First-principles data

| formula | symmetry | theory | result |
|---|---|---|---|
| BeZnGe2As4 | I-4 | r²SCAN | mass density 5.09 g/cc; energy relative to the most stable decomposition products 9 meV/atom; atomisation energy per atom 3.28 eV/atom |
| Ti2Al4C5 | R-3m | HSE06 | computed VBM–CBM gap 0.00 eV |